Calculated properties

| crystal | case | functional | remark | result |
|---|---|---|---|---|
| otherwise H-covered InN(0001) | reaction SiH3* + H* → SiH4(g) (recombinative desorption) at two neighbouring top atoms (In-SiH3 and In-H), H on three top atoms in four, 1.30 nm² cell | r2SCAN+rVV10 | this method missed its lab check on barriers; its electronic state is in doubt | ΔE‡ 1.12 eV; activation energy of the reverse reaction starting from the adsorbed products 0.46 eV |
| β-Si3N4(0001) with NH2 and NH coverages of 6.0 and 6.0 nm⁻² | etch step (*N)2(*NH)Si(OH) + HF(g) + H2O(g) → (*N)2SiF(OH)···*NH2 + H2O(g) (HF adding across the Si-N back bond (to *NH), with H2O as the proton's relay), 1.50 nm² cell | RPBE//r2SCAN+rVV10 | r2SCAN+rVV10 missed its lab check on barriers; a proton is already shared or passed in the adsorbed state | ΔE‡ relative to the initial state of the path 1.50 eV |
| α-cristobalite SiO2(101) surface with 4.9 single silanol groups/nm² | reaction O-H* + AsCl3 → O-AsCl2* + HCl (first ligand exchange), 1.63 nm² cell | HSE06-D3(BJ)//r2SCAN+rVV10 | r2SCAN+rVV10 missed its lab check on barriers | E(TS) − E(adsorbed reactants) 0.96 eV; E(TS) − E(separated reactants) 0.31 eV; Ea,rev (from adsorbed products) 0.57 eV; overall kinetic barrier (largest E_later − E_earlier over all pairs of states, counting desorption) 0.96 eV |
| amorphous-phase Si2N2O | reaction Si-N + CH3OH → Si-OCH3 + H-N of one molecule with one Si-N bond, at one 1.69 Å bond picked as typical, with the attacked Si bonded to 1 O and 3 N, and the leaving N to 3 Si at angles of 90° and 156° to the bond | PBE0-D3(BJ) on r2SCAN+rVV10 geometries | barely checked against measurements; a learned potential made the glass; other bonds change too; probably about 0.2 eV too low, to judge by coupled cluster on molecules; includes the molecule's move from another atom, where it may react more easily; the attacked bond doesn't fully break | barrier to reaction from the molecule's energetically most favourable state beside the bond 1.78 eV |
| (111)-oriented germanium in which every top surface atom carries one H atom | etch step (*Ge)GeHF2 + H2O(g) → *GeH + GeHF2(OH)(g) (H2O breaking the last Ge-Ge back bond), 1.25 nm² cell | HSE06-D3(BJ)//r2SCAN+rVV10 | r2SCAN+rVV10 missed its lab check on barriers | E(TS) − E(adsorbed reactants) 1.90 eV; ΔE‡ measured from the separated reactants 1.64 eV; reverse barrier height measured from the adsorbed product state 1.47 eV; overall barrier height (greatest energy of any state above any preceding one, desorption steps included) 1.90 eV |
| GaN(0001), with OH on three in four of the top Ga atoms and H2O on the rest | reaction O-H* + SiH3(NiPr2) → O-SiH3* + HNiPr2 (first ligand exchange), 1.05 nm² cell | ωB97M-V//r2SCAN+rVV10 | r2SCAN+rVV10 missed its lab check on barriers; other bonds change too; the polar slab has an unscreened field | highest minimum-to-saddle barrier 0.30 eV; apparent barrier referenced to separated reactants -0.32 eV; activation energy of the reverse reaction starting from the adsorbed products 0.77 eV; overall kinetic barrier for reaction and desorption (largest cumulative climb between any state and a later one) 0.51 eV |
| clean silicon (111) surface with a 2×2 array of adatoms | reaction Si3H8(g) → Si3H7* + H* (dissociative adsorption; Si3H7 goes to the Si rest atom and H to the Si adatom) at an adatom and the nearest rest atom (bare Si and bare Si), 1.54 nm² cell | rev-vdW-DF2//r2SCAN+rVV10 | r2SCAN+rVV10 missed its lab check on barriers; a lower path may exist | surface reaction barrier from the adsorbed reactant, E_act 0.64 eV; apparent barrier referenced to separated reactants 0.13 eV; energy barrier of the reverse step 2.18 eV; max(Ej − Ei) over all states i and later states j of the reaction path 0.64 eV |
| amorphous-phase ZrSiO4 | reaction Si-O + H2 → Si-H + H-O of one molecule with one Si-O bond, at the bond with the lowest transition state found | r2SCAN on r2SCAN+rVV10 geometries | barely checked against measurements; a learned potential made the glass; probably about 0.2 eV too low, to judge by coupled cluster on molecules; the search is unsure in glasses with a metal; the attacked bond doesn't fully break | barrier to reaction from the molecule's energetically most favourable state beside the bond 1.37 eV |
| 3C-SiC(001)-2×1 with H on all other surface sites | reaction H(g) + CH3* → CH2* + H2(g) (abstraction by a radical) at a surface Si atom, a neighbouring Si bears H, 1.52 nm² cell | HSE06-D3(BJ)//r2SCAN+rVV10 | r2SCAN+rVV10 missed its lab check on barriers; a lower path may exist; the surface has already gained unpaired spins | surface reaction barrier from the adsorbed reactant, E_act 0.88 eV |
| amorphous CaMgSi2O6 | reaction Mg-O + NH3 → Mg-NH2 + H-O of one molecule with one Mg-O bond, at one 1.97 Å bond picked for a low product, with the attacked Mg bonded to 4 O, and the leaving O to 1 Si and 2 Mg at angles of 112° and 125° to the bond | r2SCAN+rVV10 | barely checked against measurements; a learned potential made the glass; other bonds change too; probably about 0.2 eV too low, to judge by coupled cluster on molecules; the search is unsure in glasses with a metal; includes the molecule's move from another atom, where it may react more easily; the attacked bond doesn't fully break | barrier to reaction from the molecule's energetically most favourable state beside the bond 1.49 eV |
| hydroxylated (0001) surface of wurtzite-type ZnO, bearing 5.6 bridging OH groups per square nanometre | reaction O-ZnMe* + H2O → O-Zn(OH)* + CH4 (co-reactant's ligand exchange; following O-H* + ZnMe2 → O-ZnMe* + CH4; the grafted Zn is bonded to one O and one OH of the surface), 1.08 nm² cell | r2SCAN+rVV10 | this method missed its lab check on barriers; a lower path may exist; the barrier may be largely the molecule's release from another site; the polar slab has an unscreened field | surface reaction barrier from the adsorbed reactant, E_act 1.29 eV; apparent barrier referenced to separated reactants 0.07 eV; activation energy of the reverse reaction starting from the adsorbed products 1.18 eV |
| (100) surface of Si0.5Ge0.5 in the 2×1 reconstruction with one Cl at each end of every dimer | etch step (*Si)2SiCl2 + HCl(g) → (*Si)SiCl3 + *SiH (HCl breaking the Si-Si back bond; once the site has reacted with 1 Cl2), at the Si that starts bonded to Cl at 2.04, Cl at 2.06, Si at 2.33 and Si at 2.33 Å, whose 2.33 Å bond breaks, 1.22 nm² cell | HSE06-D3(BJ)//r2SCAN+rVV10 | r2SCAN+rVV10 missed its lab check on barriers; includes the strain of a crowded layer; one random arrangement of the alloy | E(TS) − E(adsorbed reactants) 1.88 eV; ΔE‡ measured from the separated reactants 1.70 eV; Ea (reverse) 2.41 eV; overall forward barrier (maximum energy rise between any two states in reaction order) 1.88 eV |